First-principles data

Within r²SCAN-D4//ωB97X-D3(BJ), the gas-phase dissociative electron attachment e⁻ + GeCl2(PMe3) → GeCl(PMe3)⁻ + Cl (remark: not checked against measurements) is found to have a thermochemical threshold energy at 0 K of 3.48 eV. Within B2GP-PLYP-D3(BJ)//ωB97X-D3(BJ), the gas-phase dissociative electron attachment e⁻ + Zr(NMe2)2(OH) → Zr(NMe2)2 + OH⁻ (remark: not checked against measurements; a ground state's spin is unsure) is found to have a thermochemical threshold energy at 0 K of 3.94 eV.